Simulation summary

[r2SCAN+rVV10 with HSE06 band edges] MgCl2 on Cu2WS4: CBO (MgCl2 − Cu2WS4) = 2.13 eV